r2SCAN gives La on Ca's site next to interstitial H in CaF2 [Fm-3m] (charge 0, C4v symmetry, local vibrational mode: the 2nd highest of 2, 2-fold degenerate) a H→D isotope shift of the defect's harmonic vibrational frequency of -265.9 cm-1 and a ν(H)/ν(D) (harmonic, H → D at the defect) of 1.378.